{"formula": "triclinic ordered Cs0.5Rb0.5FeBr4", "sg": "P-1, #2", "xc": "HSE06", "calculated least direct gap [eV]": 3.08}
{"formula": "monoclinic AgCuP2O6", "sg": "C2/c, #15", "xc": "HSE06", "calculated least direct gap [eV]": 3.37, "calculated band gap with spin-orbit coupling [eV]": 3.29}
{"formula": "trigonal NiPtIrO6", "sg": "P-31c, #163", "xc": "HSE06", "calculated least direct gap [eV]": 0.55}
{"formula": "cubic FrUSe3", "sg": "Pm-3m, #221", "xc": "HSE06", "calculated least direct gap [eV]": 1.07}
{"formula": "monoclinic CdHCl", "sg": "P21/c, #14", "xc": "HSE06", "calculated least direct gap [eV]": 2.66, "calculated band gap with spin-orbit coupling [eV]": 2.48}
{"formula": "rhombohedral AgRuF6", "sg": "R-3, #148", "xc": "HSE06", "calculated least direct gap [eV]": 2.01}
{"formula": "monoclinic AgSbS2", "sg": "C2/c, #15", "xc": "HSE06", "calculated least direct gap [eV]": 2.28, "calculated band gap with spin-orbit coupling [eV]": 2.09, "calculated least direct gap with spin-orbit coupling [eV]": 2.25, "measured": "band gap 1.7 eV (miargyrite)"}
{"formula": "HoYN2", "sg": "R-3m", "xc": "HSE06", "remark": "4f levels left out", "calculated least direct gap [eV]": 1.46}
{"formula": "Cd2ZnTe2Se", "sg": "Cmc21", "xc": "HSE06", "calculated least direct gap [eV]": 1.75, "calculated band gap with spin-orbit coupling [eV]": 1.52, "calculated least direct gap with spin-orbit coupling [eV]": 1.52}
{"formula": "monoclinic C10H22O4", "sg": "P21/c, #14", "xc": "HSE06", "calculated least direct gap [eV]": 7.57, "calculated band gap with spin-orbit coupling [eV]": 7.44}
{"formula": "tetragonal NiInAtO6", "sg": "P42nm, #102", "xc": "r2SCAN+U", "calculated least direct gap [eV]": 0.12, "calculated band gap with spin-orbit coupling [eV]": 0.08}
{"formula": "monoclinic Pt(SO4)2", "sg": "C2/m, #12", "xc": "HSE06", "calculated least direct gap [eV]": 3.79, "calculated band gap with spin-orbit coupling [eV]": 3.68, "calculated least direct gap with spin-orbit coupling [eV]": 3.86}
{"formula": "hexagonal elpasolite Cs2NaAlF6", "sg": "R-3m, #166", "xc": "HSE06", "calculated least direct gap [eV]": 9.24, "calculated band gap with spin-orbit coupling [eV]": 9.20}
{"formula": "trigonal PbPdNpO6", "sg": "P-31c, #163", "xc": "HSE06", "calculated least direct gap [eV]": 2.36}
{"formula": "orthorhombic Sr(AsF3)(AsF6)2", "sg": "P212121, #19", "xc": "HSE06", "calculated least direct gap [eV]": 7.33, "calculated band gap with spin-orbit coupling [eV]": 7.33}
{"formula": "triclinic Zr7O8N4", "sg": "P-1, #2", "xc": "GW (G0W0 from r2SCAN)", "calculated least direct gap [eV]": 4.38, "quasiparticle weight at valence top": 0.77, "quasiparticle weight at conduction bottom": 0.80, "calculated band gap with spin-orbit coupling [eV]": 4.09, "calculated least direct gap with spin-orbit coupling [eV]": 4.38}
{"formula": "C15H11Cl2N3O2S", "sg": "P-1", "xc": "HSE06", "calculated least direct gap [eV]": 3.74, "calculated band gap with spin-orbit coupling [eV]": 3.69}
{"formula": "tetragonal Ba2SrGa2O6", "sg": "I4/mmm, #139", "xc": "HSE06", "calculated least direct gap [eV]": 3.23, "calculated band gap with spin-orbit coupling [eV]": 2.65}
{"formula": "rhombohedral TeS2", "sg": "R-3m, #166", "xc": "HSE06", "calculated least direct gap [eV]": 0.89, "calculated band gap with spin-orbit coupling [eV]": 0.67, "calculated least direct gap with spin-orbit coupling [eV]": 0.78}
{"formula": "orthorhombic Cs3Hg2Br7", "sg": "Cmmm, #65", "xc": "r2SCAN+rVV10", "calculated least direct gap [eV]": 1.10, "calculated band gap with spin-orbit coupling [eV]": 0.20}
{"formula": "NaV3Br8", "sg": "R-3m", "xc": "HSE06", "calculated least direct gap [eV]": 0.50}
{"formula": "monoclinic Rb2CeCl8", "sg": "C2/m, #12", "xc": "HSE06", "calculated least direct gap [eV]": 2.91, "calculated band gap with spin-orbit coupling [eV]": 2.82}
{"formula": "monoclinic CsKTiSe3", "sg": "C2/m, #12", "xc": "HSE06", "calculated least direct gap [eV]": 2.07, "calculated band gap with spin-orbit coupling [eV]": 2.07}
{"formula": "monoclinic BaAu2GeTe2Se2", "sg": "C2, #5", "xc": "HSE06", "calculated least direct gap [eV]": 0.83, "calculated band gap with spin-orbit coupling [eV]": 0.80, "calculated least direct gap with spin-orbit coupling [eV]": 0.82}